First-principles data

## La-Mg-Y compound La₃Mg₄Y [P4/mmm, #123]
SevenNet-l3i5 (machine-learned potential) results
K0: 37 GPa

## rock-salt HgS [Fm-3m]
HSE results
K0: 79 GPa
measured: HgS (cinnabar, P3121): bulk modulus = 19.4 GPa (diamond-anvil powder XRD)